Calculated properties

Task: estimate the r2SCAN result for rhombohedral La2CSe in R-3m.
Answer: interband contribution to ε2 at 3 eV 4.8 and interband contribution to ε2 at 5 eV 7.7

Task: estimate the r2SCAN result for hexagonal W4Mn3 in P6/mmm.
Answer: interband contribution to ε2 at 3 eV 20 and interband contribution to ε2 at 5 eV 14

Q: What does r2SCAN give for tetragonal NdAu2Al2 in P4/nmm?
A: The interband contribution to ε2 at 3 eV is 10 and the interband contribution to ε2 at 5 eV is 8.2.

Q: What does r2SCAN give for orthorhombic CoGaAl in Pnma?
A: The interband contribution to ε2 at 0.5 eV is 39, the interband contribution to ε2 at 0.75 eV is 28, the interband contribution to ε2 at 1 eV is 27, the interband contribution to ε2 at 1.25 eV is 25, the interband contribution to ε2 at 1.5 eV is 19 and the interband contribution to ε2 at 2 eV is 12.

Q: What does r2SCAN give for La7Ru2Ge2 in Imm2?
A: The interband contribution to ε2 at 0.5 eV is 63, the interband contribution to ε2 at 0.75 eV is 33, the interband contribution to ε2 at 1 eV is 27, the interband contribution to ε2 at 1.25 eV is 26, the interband contribution to ε2 at 1.5 eV is 31 and the interband contribution to ε2 at 2 eV is 26.

Task: estimate the r2SCAN result for MgZr2Au6 in C2/m.
Answer: interband contribution to ε2 at 3 eV 14 and interband contribution to ε2 at 5 eV 11

Task: estimate the r2SCAN result for tetragonal Mn2VAl in P4/mmm.
Answer: interband contribution to ε2 at 0.5 eV 21, interband contribution to ε2 at 0.75 eV 30, interband contribution to ε2 at 1 eV 23, interband contribution to ε2 at 1.25 eV 22, interband contribution to ε2 at 1.5 eV 23 and interband contribution to ε2 at 2 eV 19

Task: estimate the r2SCAN result for tetragonal ScZr2Zn5 in I4/mmm.
Answer: interband contribution to ε2 at 3 eV 17 and interband contribution to ε2 at 5 eV 8.7

Q: What does r2SCAN+rVV10 give for InSb-IV in Cmcm?
A: The interband contribution to ε2 at 0.5 eV is 35, the interband contribution to ε2 at 0.75 eV is 34, the interband contribution to ε2 at 1 eV is 36, the interband contribution to ε2 at 1.25 eV is 39, the interband contribution to ε2 at 1.5 eV is 40 and the interband contribution to ε2 at 2 eV is 41.

Task: estimate the r2SCAN+rVV10 result for CaPt2Bi2 in P21/m.
Answer: interband contribution to ε2 at 0.5 eV 54, interband contribution to ε2 at 0.75 eV 42, interband contribution to ε2 at 1 eV 32, interband contribution to ε2 at 1.25 eV 28, interband contribution to ε2 at 1.5 eV 21 and interband contribution to ε2 at 2 eV 15

Q: What does r2SCAN give for hexagonal Au2In3 in P63/mmc?
A: The interband contribution to ε2 at 3 eV is 7.6 and the interband contribution to ε2 at 5 eV is 3.3.

Q: What does r2SCAN give for orthorhombic RhPt in Pmmn?
A: The interband contribution to ε2 at 0.5 eV is 222, the interband contribution to ε2 at 0.75 eV is 88, the interband contribution to ε2 at 1 eV is 61, the interband contribution to ε2 at 1.25 eV is 47, the interband contribution to ε2 at 1.5 eV is 37 and the interband contribution to ε2 at 2 eV is 26.

Q: What does r2SCAN give for Li2In in Cmcm?
A: The interband contribution to ε2 at 3 eV is 16 and the interband contribution to ε2 at 5 eV is 3.3.

Task: estimate the r2SCAN result for monoclinic Pd8PtAl2 in C2/m.
Answer: interband contribution to ε2 at 3 eV 12 and interband contribution to ε2 at 5 eV 5.0

Task: estimate the r2SCAN result for tetragonal Fe2NiCuN in P4/mmm.
Answer: interband contribution to ε2 at 3 eV 12 and interband contribution to ε2 at 5 eV 9.2

Q: What does r2SCAN give for orthorhombic Sr2Pt8Ge in Amm2?
A: The interband contribution to ε2 at 0.5 eV is 89, the interband contribution to ε2 at 0.75 eV is 52, the interband contribution to ε2 at 1 eV is 38, the interband contribution to ε2 at 1.25 eV is 36, the interband contribution to ε2 at 1.5 eV is 29 and the interband contribution to ε2 at 2 eV is 23.